DFT-r2SCAN run on B₅CSc₂Ti₂ (space group R-3m) finished: formation energy = -0.93 eV/atom
r2SCAN+U run on CrF₂K (space group I4/mcm) finished: formation energy = -2.21 eV/atom
DFT-r2SCAN run on Mo₂N₃Tc₃ (space group P-6m2) finished: formation energy = -0.32 eV/atom
r2SCAN+rVV10 run on H₃Mn₃NSe₃ (space group P2₁/m) finished: formation energy = -0.68 eV/atom